Calculated properties

* half-Heusler TiPtGe (F-43m): HSE06 calculated maximum bandgap in the neighbourhood of the Fermi energy 1.643 eV, calculated energy gap between occupied and unoccupied states 1.643 eV
* (010)-oriented double perovskite Ca2CoTeO6 surface, 5.6 Å film: r2SCAN magnetization M 0.30 μB/atom
* (110)-oriented cubic VMo surface (Pm-3m), 10.7 Å film: LDA (VWN) (remark: doubtful: it includes the strain energy of another functional's geometry) surface energy 3.12 J/m²
* cubic Zn3PbSe4 (Pm-3m): HSE06 mean density of states in a window of roughly ±0.4 eV centred on E_F 0.138 states/eV per atom, highest Γ-point phonon frequency of the simulation cell 184.2 cm⁻¹
* trigonal In2Al4P5Sb (P3m1), neutral Al vacancy (VAl) (site 4 of 4), 36-atom cell: HSE06 (remark: doubtful: the moment doesn't fit the electron count, so bands are partly filled on this k-mesh) calculated maximum bandgap in the neighbourhood of the Fermi energy 0.870 eV, calculated energy gap between occupied and unoccupied states 0.000 eV, net spin magnetization integrated over the cell 2 μB, maximum local spin moment 0.324 μB
* trigonal MoCo3Si5 (P3m1): MACE-MPA-0 (machine-learned potential) single-crystal elastic constant C44 62.53 GPa, Voigt-Reuss-Hill Poisson ratio ν_VRH 0.335, longitudinal wave speed c_L in a polycrystal 6.962 km/s, polycrystalline transverse sound velocity 3.466 km/s, elastic Debye temperature θ_D 485.7 K
* monoclinic K2HTiF7 (P21/m): RS-DDH calculated maximum bandgap in the neighbourhood of the Fermi energy 10.55 eV, calculated energy gap between occupied and unoccupied states 10.55 eV
* hexagonal GdAl3C3 (P63/mmc), neutral Al vacancy (VAl) (3-fold site), 42-atom cell, from the pure elements: HSE06 (remark: doubtful: it includes the strain energy of another functional's geometry) formation energy E_f 6.58 eV